{"compound": "surface reaction CH3CH2I(a) → C2H5(a) + I(a) on Ru(0001) at a pre-existing C2H5 coverage of 4.9 nm⁻²", "system": "slab cell with a surface area of 1.02 nm²", "method": "rev-vdW-DF2", "remark": "the layer has a lower arrangement that the search missed; the program warned about an electronic state; the search may have missed a lower arrangement of the layer", "breaking C-I bond distance at the TS [Å]": 2.88, "magnitude of the TS imaginary frequency with the slab atoms held fixed [cm⁻¹]": 230, "transition-state net Bader charge of the adsorbate [e]": -0.15, "E_ZPE(TS) − E_ZPE(IS) [eV]": -0.06}